Calculated properties

At the RPBE level, sulfur substituted for copper at the (101)[010] symmetrical tilt grain boundary in theta-CuAl2 (area per solute atom of 0.92 nm²) (remark: not checked against measurements; a lower structure of the clean boundary exists; the solute relaxes over 1 Å off that site) shows a segregation energy from its most stable form, off the lattice sites beside an empty Cu site, in bulk CuAl2 (negative if bound) (most stable site) of -0.52 eV.

At the r2SCAN level, Cl_Cu at the Al-terminated θ-CuAl2(001)/N-terminated WC-type TaN(0001) coincidence interface (solute on an Cu site, 2.5 Å from the interface, 1.08 nm²/solute, 3:15 matched surface cells, rotated 15°, TaN strained by 0.1%/-3.7%) (remark: not checked against measurements; an idealized interface, with no sites tried inside the TaN) shows a segregation energy from its most stable form, off the lattice sites beside an empty Cu site, in bulk CuAl2 (negative if bound) of -1.50 eV.